We ran r2SCAN on SnGe2 (Pmma) and found that its V/N is 26.8 Å³ per atom.